MgCdZn2O4 (Pm), +3.6% uniaxial strain along [010] by HSE06@PBE → calculated direct band gap 2.305 eV
O1 Pb1, 2D form, +2% uniaxial strain along the shortest lattice vector by rev-vdW-DF2 → strain-induced change in total energy 2.200 meV atom⁻¹
Ga1 In3 N4 (Cm), under biaxial strain of -1.2% in the (001) plane by PBE → V/N 14.7 Å³ per atom
smithsonite (ZnCO3) (R-3c), uniaxial strain ε = -2.4% along [0001] by WC → calculated direct band gap 4.626 eV
WMo3Te8 (Imm2), at 1.5 GPa by r²SCAN+rVV10 → reciprocal of the direction-averaged inverse hole effective mass 1.303 m₀
As1 In2 P1 (Pmm2) by LDA (remark: doubtful: so small a gap may close between the k-points) → calculated bandgap 0.08 eV
Pt1 S1 Se1 (P6_3mc) by LDA → electronic density of states near the Fermi level (within about 0.2 eV) 0.569 states/eV per atom
cubic double perovskite Ba2YTaO6 by PET-OMAD-S (machine-learned potential) → V/N 14.9 Å³ per atom